Computed values

When NaScF4 (R-3m) is calculated with GGA-PBEsol, the calculated minimum vertical band gap is 6.346 eV.
We ran optB88-vdW on Ni2AgSn (Fm-3m) (+2.4% biaxial strain in the (111) plane) (remark: doubtful: it includes the strain energy of another functional's geometry) and found that its strain energy Es is 3.156 meV/atom.
When BaMgF4 (Pmn2_1) is calculated with GGA-PBE, the E_f is -3.51 eV atom⁻¹.
When Cd2HgS3 (I-4m2) is calculated with LDA, the average volume per atom is 24.1 Å³ per atom.
We ran RPBE on skutterudite CeFe4P12 and found that its calculated energy gap is 0.42 eV. As measured, it has a band gap of 0.1 eV (filled skutterudite, NMR).
When ordered Sc0.75In0.25N (Pmmm) (shear strain of +1.5% between the [100] and [010] directions) is calculated with GGA-PBE (remark: doubtful), the static dielectric constant ε0 is 58.2.
We ran GGA-PBEsol on MgSn2Cd2S5 (Imm2) (biaxial ε∥ = +0.8%, (010) plane) and found that its longest center-to-vertex distance in the S coordination polyhedron is 2.907 Å and its out-of-plane strain normal to (010) is -0.453 %.
When Zr3Si3N8 (P-6) (-1.6% biaxial strain in the (0001) plane) is calculated with PET-MAD-S 1.6 (machine-learned potential), the strain energy Es is 4.789 meV/atom and the avg. in-plane stress (+ = tension) is -3.415 GPa.